Computed values

BaSr$_{2}$Al$_{6}$ (space group P6/mmm); r²SCAN; barium 5d density of states at the Fermi energy per eV per barium atom 0.52; strontium 4d density of states at the Fermi energy per eV per strontium atom 0.42; aluminum 3p density of states at the Fermi energy per eV per aluminum atom 0.47
AgNiCoF$_{6}$ (space group C2/c); r2SCAN+U; Curie–Weiss temperature -20 K
V$_{12}$GaAs$_{3}$ (space group Pmmm); r²SCAN; imaginary dielectric function ε$_{2}$ (interband only) at 3 eV 22; imaginary dielectric function ε$_{2}$ (interband only) at 5 eV 9.5
LaPtZn$_{2}$Ge (space group Imm2); r²SCAN; CIELAB lightness 74; colour parameter a* 2; b* 3; CIELAB chroma C* 4
Ba$_{2}$Rh$_{3}$ (space group Fdd2); r²SCAN; barium 5d density of states at the Fermi energy per eV per barium atom 0.22; rhodium 4d density of states at the Fermi energy per eV per rhodium atom 1.23
weberite-type Na$_{2}$NiCrF$_{7}$; r2SCAN+U; n(Ni 3d) per atom summed over filled states 8.1; VBM-referenced center of mass of the occupied Ni 3d partial DOS -1.88 eV; n(Cr 3d) per atom summed over filled states 3.9; VBM-referenced center of mass of the occupied Cr 3d partial DOS -1.95 eV; n(F 2p) per atom summed over filled states 5.7; VBM-referenced center of mass of the occupied F 2p partial DOS -3.57 eV
PbPt$_{2}$O$_{4}$ (space group P$\bar{1}$); r²SCAN; Fermi-level density of states 0.35 per eV per atom
Ba$_{8}$PtAu$_{4}$ (space group R$\bar{3}$m); r²SCAN; minimum Ba–Pt interatomic distance 3.20 Å; minimum Ba–Au interatomic distance 3.23 Å
LiAcSi (space group P6$_{3}$/mmc); r²SCAN; Fermi-level density of states 0.085 per eV per atom
KAcSe$_{4}$ (space group P4/nbm); r2SCAN+rVV10; VBM-referenced center of mass of the occupied Se 4p partial DOS -2.62 eV
NpRh$_{3}$Zn$_{2}$ (space group P$\bar{3}$m1); r²SCAN; site-resolved magnetic moment (Np) 3.04 μB
ordered Cd$_{0.2}$Zn$_{0.8}$Se (space group I$\bar{4}$m2); r2SCAN shifted to the HSE06 gap; n(E ⊥ c) at 589 nm 2.75; index of refraction for c-polarized light (589 nm) 2.71